DFT results

At the DFT (PBEsol) level, potassium metatantalate (KTaO3) in Pm-3m (under uniaxial strain of +3% in the [110] direction) shows a ρ of 6.907 g/cc, an average distance from each atom to its closest neighbor of 2.158 Å, a minimum first-shell coordination distance d_min of O of 1.989 Å, a largest O–ligand distance in the first coordination shell of 2.013 Å and a ⟨ε_⊥⟩ of -0.759 %. In the lab, unstrained KTaO3 (perovskite, Pm-3m) shows a density of 6.97 g/cm³.
According to DFT (PBE), MoCoSi2 in P4/mmm has a ρ of 7.011 g/cc, an average distance from each atom to its closest neighbor of 2.500 Å, an a of 2.943 Å, a lattice parameter c of 5.771 Å and a ⟨d_NN⟩ (Mo site, 14-fold coordination) of 2.740 Å.
At the DFT (PBE) level, B2 CoGa (under biaxial strain of +1% in the (110) plane) shows a ρ of 8.825 g/cc, an average distance from each atom to its closest neighbor of 2.491 Å, a minimum first-shell coordination distance d_min of Ga of 2.491 Å, a largest Ga–ligand distance in the first coordination shell of 2.520 Å and an out-of-plane strain ε_⊥ for the (110) orientation of -0.793 %.
At the PBE+D3(BJ) level, copper dichloride (CuCl2) in Fm-3m shows a ρ of 3.970 g/cc, an average distance from each atom to its closest neighbor of 2.633 Å, an a of 6.082 Å and a shortest Cu nearest-neighbor distance of 2.633 Å. In the lab, CuCl2 (C2/m) shows a density of 3.386 g/cm³ (298 K).
At the PBE+D3(BJ) level, VPtS2Se2 in P3m1 shows a ρ of 6.689 g/cc, an average distance from each atom to its closest neighbor of 2.425 Å, an a of 3.493 Å, a lattice parameter c of 22.00 Å and a ⟨d_NN⟩ (V site, 6-fold coordination) of 2.460 Å.
At the PBE+D3(BJ) level, AlB3P4 in P-6m2 shows a ρ of 2.145 g/cc, an average distance from each atom to its closest neighbor of 1.983 Å, an a of 3.434 Å and a ⟨d_NN⟩ (P site, 3-fold coordination) of 1.983 Å.
According to DFT (r2SCAN), rock-salt PbSe in Fm-3m (+1% biaxial strain in the (001) plane) has a ρ of 7.949 g/cc, an average distance from each atom to its closest neighbor of 3.079 Å, a minimum first-shell coordination distance d_min of Pb of 3.079 Å, a largest Pb–ligand distance in the first coordination shell of 3.116 Å and an out-of-plane strain ε_⊥ for the (001) orientation of -0.204 %. Experimentally, unstrained PbSe (Fm-3m) has a density of 8.15 g/cm³ (300 K).
At the DFT (PBEsol) level, SiGe7 in P-43m (+2% biaxial strain in the (110) plane) shows a ρ of 4.783 g/cc, an average distance from each atom to its closest neighbor of 2.454 Å, a minimum first-shell coordination distance d_min of Si of 2.434 Å, a largest Si–ligand distance in the first coordination shell of 2.457 Å and an out-of-plane strain ε_⊥ for the (110) orientation of -0.838 %.
At the DFT (PBE) level, NbW in Pm-3m (at 12 GPa) shows a ρ of 14.17 g/cc, an average distance from each atom to its closest neighbor of 2.762 Å and a shortest W nearest-neighbor distance of 2.762 Å.
At the DFT (PBE) level, Hf2NbMo2C5 in I4/mmm shows a ρ of 10.24 g/cc, an average distance from each atom to its closest neighbor of 2.212 Å, an a of 3.186 Å, a lattice parameter c of 22.43 Å and a ⟨d_NN⟩ (Hf site, 6-fold coordination) of 2.268 Å.
At the DFT (PBE) level, platinum monosilicide (PtSi) in P213 shows a ρ of 12.20 g/cc, an average distance from each atom to its closest neighbor of 2.462 Å, an a of 4.952 Å and a ⟨d_NN⟩ (Pt site, 7-fold coordination) of 2.638 Å. Measurements on PtSi (orthorhombic, Pnma) find a density of 12.4 g/cm³ (298 K).
According to DFT (PBEsol), B2 MgY has a ρ of 3.541 g/cc, an average distance from each atom to its closest neighbor of 3.255 Å, an a of 3.758 Å and a ⟨d_NN⟩ (Y site, 8-fold coordination) of 3.255 Å. In the lab, it shows a = 3.8 Å (cubic, phase in as-cast multiphase Mg-Ca-Mn-Zr-Y alloy, XRD).